Simulation summary

monoclinic Al₄SiO₈ in C2/m, neutral O vacancy (next to 4 Al), 26-atom supercell, referenced to the pure elements by LAK (remark: doubtful: it includes the strain energy of another functional's geometry) → defect formation energy 7.42 eV
rhombohedral Ge₅SiN₈ in R3̄m, neutral Ge vacancy (6-fold site), 28-atom supercell, referenced to the pure elements by DFT-PBEsol → defect formation energy 7.57 eV
rhombohedral silver bismuth disulfide (AgBiS₂) in R3̄m, neutral Ag antisite on the Bi site, 28-atom supercell, referenced to the pure elements by DFT-PBE → defect formation energy 1.39 eV
AlB2-type hafnium diboride, neutral Hf vacancy, Hf-rich chemical potentials, 24 atoms per supercell, biaxial ε∥ = +1.6% in (0001) by DFT-PBE (remark: doubtful: it includes the strain energy of another functional's geometry) → defect formation energy 5.32 eV
orthorhombic Ge₂N₂O in Cmc2₁, neutral interstitial O, 30-atom supercell, referenced to the pure elements by MACE-MPA-0 (machine-learned potential) → defect formation energy 0.85 eV
trigonal TiSSe in P3m1, neutral Se vacancy, 27-atom supercell, referenced to the pure elements by DFT (LDA) → defect formation energy 2.10 eV
trigonal Mo₂S₂SeTe in P3m1, neutral Mo antisite on the Se site, 24-atom supercell, referenced to the pure elements by DFT-PBEsol (remark: doubtful: it includes the strain energy of another functional's geometry) → defect formation energy 5.05 eV
trigonal In₃AsSb₂ in P3m1, neutral In vacancy (next to 3 As and 1 Sb), 24-atom supercell, referenced to the pure elements by DFT-PBEsol → defect formation energy 2.78 eV
monoclinic Hf₂ZrTiO₈ in Pm, neutral O vacancy (next to 1 Hf, 3 O and 2 Ti), 24-atom supercell, referenced to the pure elements by RPBE (remark: doubtful: it includes the strain energy of another functional's geometry) → defect formation energy 4.51 eV
MgTiO3, neutral O vacancy in a sheet, 30-atom cell, from the pure elements by r2SCAN+D3(BJ)-ATM (remark: doubtful: it includes the strain energy of another functional's geometry) → defect formation energy 6.31 eV
tetragonal SnGeSi₁₄ in P4̄2m, neutral interstitial Ge, 32-atom supercell, referenced to the pure elements by PET-OMat-S (machine-learned potential) → defect formation energy 3.29 eV
ullmannite-type NiSbSe, neutral Ni antisite on the Se site, 24-atom supercell, referenced to the pure elements by DFT-PBE (remark: doubtful: it includes the strain energy of another functional's geometry) → defect formation energy 1.63 eV